Q: What does rev-vdW-DF2 give for the reaction CHCHCHCHC* + O* → CCHCHCHC* + OH* on Pt(111) (remark: this method missed its lab check)?
A: The activation energy Ea (reference: reactants adsorbed separately) is 1.31 eV.

Task: estimate the DFT-r2SCAN result for an O atom (bonded to 3 Ga; to 3 Ga and 1 Zn without the defect; 2.89 Å from the defect) at an O vacancy (charge 0; the missing O was bonded to 3 Ga; nearest metals Ga at 1.6 Å, Ga at 1.7 Å, Ga at 2.1 Å, Zn at 2.8 Å and Ga at 3.0 Å) in amorphous Ga-Zn oxide (Ga:Zn = 5:1) (remark: such values missed their lab check; a learned potential made the glass).
Answer: oxygen-17 quadrupolar coupling C_Q 4.44 MHz and asymmetry parameter of the nuclear quadrupole interaction 0.52

Task: estimate the r²SCAN+rVV10 result for the etch step PF3(g) → F (on 3 Y) + PF2 (on 1 O and 1 Y) (PF3 breaking its P-F bond) on bare (111)-oriented bixbyite Y2O3 surface (1.94 nm² cell) (remark: the adsorbed state is a chemically bound adduct; the path starts from an adduct).
Answer: ΔZPE_ads (before reaction) 0.01 eV

Q: What does HISS give for an N vacancy with added H near the interface of Al2O3 on GaN(0001) (1.5 Å into the GaN from interface 1, the Ga face, (0001), of GaN against Al2O3) (remark: one site in one model; includes a wider rearrangement of the stack; its depth differs with its charge; not checked against measurements)?
A: The binding energy of H relative to a free H atom (positive if bound), charge state 0 before and after binding is 2.68 eV, the binding energy of H relative to a free H atom (positive if bound), charge state -1 before and after binding is 1.85 eV, the binding energy of H relative to a free H atom (positive if bound), charge state -2 before and after binding is 2.55 eV and the binding energy relative to an isolated H atom with the Fermi level at the conduction band minimum of GaN (positive = bound) is 1.86 eV.

Q: What does rev-vdW-DF2 give for solid Zr(C12H24N3)2Cl2 (C12H24N3 has SMILES CC(C)N=C([N-]C(C)C)N1CCCCC1) (molecular crystal, space group P-1, 2 formula units per primitive cell, hypothetical packing copied from the Ti analogue)?
A: The crystal density is 1.345 g/cm3.

Q: What does DFT-PBEsol give for nickel monoaluminide (NiAl) (Pm-3m) (in shear on (110) along [1-10], other stresses relaxed) (remark: past the first instability in r2SCAN)?
A: The true (Cauchy) shear stress when sheared by 49% is 19.6 GPa, the true (Cauchy) shear stress when sheared by 52.5% is 20.3 GPa, the true (Cauchy) shear stress when sheared by 54.2% is 20.5 GPa, the true (Cauchy) shear stress when sheared by 56% is 20.3 GPa and the true (Cauchy) shear stress when sheared by 59.5% is 19.4 GPa.

Q: What does DFT-r2SCAN give for Si on In's site next to Zn on Ga's site in CuAu-I ordered InGaAs2 (P-4m2) (In and Ga in alternate (001) planes (the real alloy is mostly random), charge 0, atom: As with 1 Si at 2.39 Å, 1 Ga at 2.52 Å, 1 Zn at 2.54 Å and 1 In at 2.65 Å, 2.4 Å from the defect)?
A: The ground-state partial charge on arsenic from Bader analysis is -0.75 e and the defect-induced change in the Bader charge on arsenic is -0.06 e.

Task: estimate the DD-PBE0 on HSE06 geometries result for substitutional Ag on the Ga site in alpha-gallium mononitride (charge -1, spin 1/2, about C3v symmetry, nucleus: Ga with 4 N at 1.95 to 1.96 Å, 7.3 Å from the atom with the most spin).
Answer: CQ(⁶⁹Ga) -0.51 MHz and Voronoi atomic spin population ρ 0.002 electrons

Task: estimate the LAK on r²SCAN geometries result for an O atom (bonded to 1 Ga and 3 Zn; 3.51 Å from the defect) at interstitial H (charge +1; as a hydroxyl; nearest metals Ga at 2.4 Å, Zn at 2.4 Å, Zn at 2.5 Å, Ga at 2.6 Å and Zn at 2.7 Å) in amorphous Ga-Zn mixed oxide with a molar Ga-to-Zn ratio of 1:5 (remark: such values missed their lab check; a learned potential made the glass).
Answer: oxygen-17 quadrupolar coupling C_Q -2.06 MHz

Q: What does HSE06 on r²SCAN geometries give for an O atom (bonded to 1 In, 1 Ga and 1 Zn; 2.81 Å from the defect) at an O vacancy holding two H (charge +2; as one H on metal and a hydroxyl; the missing O was bonded to 3 Ga and 1 Zn; nearest metals Ga at 1.8 Å, Ga at 2.0 Å, Ga at 2.4 Å, Zn at 2.7 Å and Ga at 3.5 Å) in amorphous In-Ga-Zn oxide (In:Ga:Zn = 1:4:1) (remark: such values missed their lab check; a learned potential made the glass)?
A: The oxygen-17 quadrupolar coupling C_Q is 5.38 MHz.

Task: estimate the PBEsol on HSE06 geometries result for a defect pair of substitutional Mg on the B site and a B antisite on the N site in hexagonal boron nitride (at the measured lattice, charge +2, spin 1/2, about Cs symmetry, nucleus: B with 3 N at 1.43 to 1.54 Å, 2.45 Å from the atom with the most spin).
Answer: isotropic ¹¹B hyperfine coupling constant 8.11 MHz, A_dip(¹¹B) (A∥ = A_iso + 2A_dip) -1.27 MHz, CQ(¹¹B) 3.28 MHz and Voronoi atomic spin population ρ 0.039 electrons

Q: What does HSE06-D3(BJ)//r²SCAN+rVV10 give for the reaction O-H* + AlMe2Cl → O-AlMe2* + HCl (first ligand exchange) on α-cristobalite SiO2(101) with a single-silanol density of 4.9 nm⁻² (1.63 nm² cell) (remark: not checked against measurements)?
A: The initial-state adsorption energy ΔE_ads (negative if energetically favourable) is -1.47 eV, the net energy change from isolated reactants to isolated products is -0.74 eV, the ΔE (separated reactants → adsorbed products, before desorption) is -1.19 eV and the energy change on desorption of the product molecule (adsorbed → gas) is 0.45 eV.

Task: estimate the DFT-PBEsol result for Mg solute diffusion along the fcc-Rh Σ7 (321)/[-111] symmetric tilt GB (remark: the same calculation in r2SCAN missed its lab check).
Answer: substitutional Mg energy relative to the most stable Mg site there 0.00 eV, relative energy of the substitutional Mg–vacancy pair on Rh sites, referenced to the most stable Mg state there 0.54 eV and relative energy of the Mg interstitial or interstitialcy, referenced to the most stable Mg state there 1.61 eV

Q: What does HSE06 ΔSCF on r²SCAN+rVV10 geometries give for a C atom (in CH3O; bonded to 3 H and O) of reacted HCHO (turned into CH3O (with H from the slab, on Si)) on Si0.5Ge0.5(100)-2×1 with 1 ML of H (one on every dimer atom) (coverage 0.82 per nm²) (remark: one random arrangement of the alloy; other products may be lower)?
A: The binding energy Eb of the carbon 1s level with respect to the vacuum level of the surface without adsorbates (calibrated to one measured line) is 290.89 eV.

Q: What does DFT-HSE06 give for an N vacancy near the interface of amorphous Al2O3 on amorphous Si3N4 (5.2 Å into the amorphous Si3N4 from interface 2, at a site bonded to 3 Si) (remark: one site in one model; a metastable level; this method missed its lab check)?
A: The defect level (-1/-2) above EV of a-Si3N4 is 3.26 eV, the trap depth below the conduction band of amorphous Si3N4, -1/-2 transition is 1.19 eV, the defect level (-1/-2) above EV of a-Al2O3 is 5.38 eV and the trap depth below the conduction band of amorphous Al2O3, -1/-2 transition is 0.06 eV.

Task: estimate the r²SCAN+rVV10//rev-vdW-DF2 result for the reaction MoH2Cp2* → MoHCp2* + H* on Si-terminated tetragonal MoSi2(112) precovered with 4.8 CH3 per nm² (1.65 nm² cell) (remark: the same calculation in rev-vdW-DF2 missed its lab check on clean surfaces' barriers; the surface itself rearranges; the layer rearranges into a higher form than its reference, and a lower one may exist; the clean surface was searched harder than the layer; it binds differently on the clean surface).
Answer: ΔEa,app (covered − clean), with gas-phase reference states 1.33 eV

Q: What does DFT-r2SCAN give for an O atom (of a hydroxyl; neighbours Zn at 2.11 Å (which has 4 O), In at 2.17 Å (5 O), In at 2.34 Å (6 O); H at 0.980 Å; 0.98 Å from the defect) at interstitial H (charge +1; as a hydroxyl; nearest metals Zn at 2.4 Å, In at 2.5 Å, Zn at 2.7 Å, In at 2.8 Å and Ga at 2.8 Å) in non-crystalline In–Ga–Zn oxide with [In]:[Ga]:[Zn] = 3:1:2 (remark: not checked against measurements; a learned potential made the glass; without the cell's charged background, about 0.2 eV higher per unit of positive charge; with the core hole its sign may differ)?
A: The initial-state O 1s core-level shift (CLS) from the mean O binding energy in the defect-free film is 1.34 eV and the O 1s binding energy shift in the initial-state approximation, relative to the same atom without the defect is 1.85 eV.

Q: What does DFT-r2SCAN give for Zr on V's site in VN (P-6m2) (rich limits set by the pure elements or spontaneous vacancies, ignoring other compounds) (remark: not checked against measurements)?
A: The Zr impurity formation energy in the V-rich limit, referenced to bulk Zr is 1.33 eV and the Zr impurity formation energy in the N-rich limit, referenced to bulk Zr is -1.38 eV.

Q: What does HSE06 ΔSCF give for an O atom (bonded to 2 Si at 1.62 to 1.64 Å with an angle of 129°; 2.8 Å from the defect's centre; 4.9 Å into the amorphous SiO2 from the interface) at a Si dangling bond (backed by three O) with added OH (charge 0; 5.4 Å into the amorphous SiO2 from the interface) in a stack of nitrided SiO2 layer on (001)-oriented Si (remark: atoms' shifts narrowly missed their lab check; one small model of the interface)?
A: The ΔEB(O 1s) referenced to the average line position inside the a-SiO2 layer without the defect is 0.38 eV.

Q: What does r²SCAN+rVV10 give for a wurtzite-phase Ga0.67Sc0.33N (0001) layer between two grounded Ta-terminated TaC (111) contacts (8 cation planes thick, ordered alloy with zigzag chains of the rarer cation, rock-salt TaC strained to fit the film, abrupt single-domain model) (remark: not checked against measurements)?
A: The min. principal electrode strain for lattice matching to the film (tensile > 0) is 4.9 % and the algebraically larger principal strain of the electrode made commensurate with the film (compression negative) is 5.0 %.

Task: estimate the DFT-PBEsol result for the band of the symmetric N-H stretch of weakly hydrogen-bonded NH2 bonded to Hf and Si (2 modes per cell) at the reacting site after the step N-H* + N-Hf(NH2)3* → (N)2Hf(NH2)2* + NH3 (earlier: HfCl4 binds at N-H and loses Cl as HCl, then NH3 replaces the grafted group's Cl with NH2, releasing HCl (three times)) on (0001) face of beta-Si3N4 carrying 6.0 NH2 sites and 6.0 NH sites per nm² (1.5 nm² cell) (remark: such values missed their lab check in r2SCAN+rVV10; the product may have lower forms).
Answer: intensity-weighted harmonic frequency ΣI_iω_i/ΣI_i 3293 cm⁻¹

Task: estimate the B2GP-PLYP-D3(BJ)//ωB97X-D3(BJ) result for the gas-phase dissociative ionization e⁻ + W(CO)4(py) → W(CO)3(py) + CO⁺ + 2 e⁻ (py: pyridine) (remark: not checked against measurements).
Answer: thermodynamic threshold (T = 0 K) 15.94 eV

Q: What does DFT-HSE06 give for a defect pair of substitutional S on the N site and substitutional Ge on the Al site in 2H-aluminium nitride (charge +1, spin 1/2, about Cs symmetry, nucleus: Al with 4 N at 1.88 to 1.90 Å, 4.92 Å from the atom with the most spin, mean of 2 alike) (remark: this charge is never the stable one; the isotropic part lacks core polarization)?
A: The smallest-magnitude principal value of the ²⁷Al hyperfine tensor is 15.3 MHz, the aluminum-27 A-tensor principal value ranked second by magnitude is 15.4 MHz and the principal ²⁷Al hyperfine coupling of largest magnitude is 18.4 MHz.

Q: What does rev-vdW-DF2//r²SCAN+rVV10 give for GaMe3 adsorbed on a free monolayer of MoSe2 (coverage 0.66 per nm², intact) (remark: not checked against measurements)?
A: The energy of adsorption, negative when adsorption is favorable is -0.45 eV.